Simulation summary

## O_i in a-InGaZnO4 (quench rate 270 K/ps), charge 0, as a peroxide ion, with O bonded to In at 2.15 Å, In at 2.21 Å, Zn at 2.36 Å, and O bonded to Zn at 1.99 Å, Zn at 2.12 Å
DFT (r2SCAN) results
remark: a learned potential made the glass
oxygen–oxygen bond length: 1.477 Å
highest harmonic wavenumber of the defect with the host atoms frozen: 874 cm⁻¹
mean atoms-in-molecules (AIM) charge of that oxygen: -0.71 e

## interstitial molecular O2 in amorphous gallium zinc oxide (Ga:Zn = 1:1), charge -1, as a superoxide ion, with O bonded to Ga at 2.08 Å, and O bonded to Zn at 2.03 Å
DFT (r2SCAN) results
remark: a learned potential made the glass
oxygen–oxygen bond length: 1.326 Å
highest harmonic wavenumber of the defect with the host atoms frozen: 1174 cm⁻¹
mean atoms-in-molecules (AIM) charge of that oxygen: -0.41 e